free-standing 2H-WSe2 monolayer with Co at the W site by HSE (remark: a charge is only barely stable; such values missed their lab check) → transition level ε(-1/-2) measured from the VBM 2.07 eV, transition level ε(-1/-2) measured down from the CBM 0.01 eV, ε(-1/-2) − E_vac -3.41 eV
TiN(111) surface with 1 ML of NH at the lattice positions of the next N layer, reaction N-H* + SiMe3(NMe2) → N-SiMe3* + HNMe2 (SiMe3(NMe2) = (dimethylamino)trimethylsilane), surface cell area 0.93 nm² by r2SCAN+rVV10 (remark: this method missed its lab check on barriers) → transition-state energy relative to the adsorbed state 2.52 eV, ΔE‡ relative to the separated reactants 1.86 eV